| crystal | system | method | remark | E_TS relative to neutral DB + HCl(g) [eV] |
|---|---|---|---|---|
| Ge_2O≡Ge dangling bond near the Ge(001)/SiO2 interface | 0.6 Å into the Ge from interface 1, total charge 0, reaction: Ge• + HCl → Ge-Cl + H | r²SCAN | one path at one site in one model; a route with other bond changes is lower; the released atom ends up bonded, not free; an end point may not be fully relaxed; may include a change elsewhere in the stack; more than one step, with one saddle converged; not checked against measurements | 1.71 |